Computed values

4H-SiC [P63mc], Cl on C's site next to interstitial F, on the hexagonal site of C, net spin 1 μB at charge +1 and 0 μB at charge 0 by HISS (remark: such values missed their lab check) -> free-to-bound emission linewidth at 0 K (hole capture in charge state 0) 0.50 eV
gallium nitride, F–vacancy defect pair (F_i–V_Ga), total magnetic moment 2 μB for q = 0 and 1 μB for q = -1 by HSE06 (remark: the same atoms are lower as another defect; the spin is unsure) -> offset ΔQ of the potential energy curve minima for charge states 0 and -1 1.91 amu^½ Å, max. atomic displacement, 0/-1 0.20 Å
α-quartz GeO2 [P3121], B on Ge's site, charge -1, C2 symmetry, local vibrational mode: the 4th highest of 4, mostly of atoms other than the defect's B, in a phonon gap by r²SCAN -> mode kinetic energy fraction on O at 1.49 Å from the defect B atom (higher value of 2 such neighbors) 0.18, mode kinetic energy fraction on O at 1.49 Å from the defect B atom (lower value of 2 such neighbors) 0.16, modal KE fraction (O neighbour, 1.47 Å from defect B) 0.15, modal KE fraction (O neighbour, 1.48 Å from defect B) 0.12, mode kinetic energy fraction on the defect B 0.05
Sb_i in amorphous Ti37Al27C36, largest interstitial voids as initial sites, relaxed, arithmetic mean over sites by PBEsol on r2SCAN geometries (remark: the same calculation in r2SCAN missed its lab check; a learned potential made the glass; other atoms move most in some hops; an estimate, as the glass settled further at some sites; single hops understate the barrier to diffusion) -> saddle-point solution energy of the lowest-barrier hop vs. bulk Sb 2.71 eV
Ti_i in amorphous HfAl2O5, for q = 0, averaged over cells with only the lowest-energy site of each counted by DD-PBE0 on r2SCAN geometries (remark: not checked against measurements; a learned potential made the glass; an electronic state is unsure; the glass settled further in some cells) -> solution energy relative to a free Ti atom -2.85 eV
bond scission in adsorbed CH3CH(CH)O yielding CH3CHCH* + O* on the Si/Ti-terminated (131) plane of the C54 polymorph of TiSi2 (Miller indices for a < b < c) by harmonic transition-state theory on optB88-vdW//rev-vdW-DF2 (remark: the same calculation in rev-vdW-DF2 missed its lab check on barriers) -> log10(k1/s⁻¹), forward step, T = 200 °C 6.8, log10(k1/s⁻¹), forward step, T = 300 °C 7.9, log10(k1/s⁻¹), forward step, T = 400 °C 8.8, log10 of the reverse rate constant in s⁻¹ at 300 °C, per site at unit coverages -4.6
α-cristobalite SiO2(101) surface with 4.9 single silanol groups per nm², band of the antisymmetric deformation of CH3 bonded to O (2 modes per cell) at the reacting site after the step O-HfCl3* + MeOH → O-HfCl2(OMe)* + HCl (earlier: HfCl4 binds at O-H and loses Cl as HCl), A_cell = 1.6 nm² by r2SCAN+rVV10 (remark: such values missed their lab check in r2SCAN+rVV10; the product may have lower forms) -> intensity-weighted harmonic frequency ΣI_iω_i/ΣI_i 1485 cm-1, harmonic wavenumber after deuteration (H → D) 1070 cm-1
bare wurtzite ZnO(10-10), reaction H2 → H* + H* (dissociative adsorption), 1.34 nm² cell by rev-vdW-DF2//r2SCAN+rVV10 (remark: not checked against measurements; a product with both H on O may be much lower) -> E_rxn of the product vs. separated reactants -0.35 eV